WC run on LaYO3, (010) film, about 8 Å thick (on the ordered crystal's own axes), with Lu for the outermost La finished: CBM depth below vacuum = 1.54 eV
PBE+D3(BJ) run on W₃MoS₄Te₄ (P3m1, no. 156), S_W⁰ defect (site 2 of 3), 36 atoms per supercell finished: average displacement of first-nearest-neighbor atoms away from the defect site = 0.080 angstrom, maximum atomic displacement in the host lattice = 0.238 angstrom
PBE+D3(BJ) run on VHfS₄ (vanadium hafnium sulfide) (P2/m, no. 10), sheet, 2L finished: E_vac − E_F = 5.86 eV
PBE0@PBE run on ordered Ga₀.₅Al₀.₅N(112̄0) surface (R3m, no. 160), 9.4 Å slab finished: ionization energy = 6.99 eV